With RPBE//rev-vdW-DF2, we obtain for the reaction CH3CH2I* → C2H5* + I* on Rh(111) precovered with 3.0 PF3 per nm² (1.01 nm² cell) an E_a from the adsorbed reactant of 0.87 eV, a reverse activation energy relative to the separately adsorbed products of 1.88 eV and a transition-state energy relative to that on the clean surface, both referenced to the gas phase of 0.48 eV.

Calculations on gaseous VCpF (name: (cyclopentadienyl)fluorovanadium) with ωB97M-V//ωB97X-D3(BJ) (remark: a ground state's spin is unsure; the ion is at best metastable) yield a V 4s character of the excess-electron orbital in the relaxed anion of 38 %, a V 3d character of the excess-electron orbital in the relaxed anion of 33 %, a C 2p character of the excess-electron orbital in the relaxed anion of 5 %, a fraction of the relaxed anion's excess-electron orbital outside the occupied free-atom shells of 21 % and an excess-electron orbital RMS radius (optimised anion) of 2.6 Å.

With r2SCAN+rVV10, we obtain for the Ruddlesden-Popper form of Ca₄Zr₃O₁₀ ((001) film at -2% biaxial strain, space group P21/c) (remark: not checked against measurements; the Ruddlesden-Popper cell can't hold tilts that may lower it) a normalized projection of the VBM onto O atoms of 0.95, a Zr contribution to the conduction band minimum of 0.80, a Ca contribution to the conduction band minimum of 0.11 and an O contribution to the conduction band minimum of 0.09.

With LC-ωPBE-D3(BJ)/SMD//B3LYP-D4 with no outer waters, we obtain for the aqueous equilibrium [Cu(C3H4N2)2]⁺ + C3H4N2 ⇌ [Cu(C3H4N2)3]⁺ (ligand, in any protonation state: imidazole) (remark: the same calculation in ωB97M-V/SMD missed its lab check; the method's mean absolute error on like measurements is 10.4 log units) a log K for binding at 25 °C of -0.8.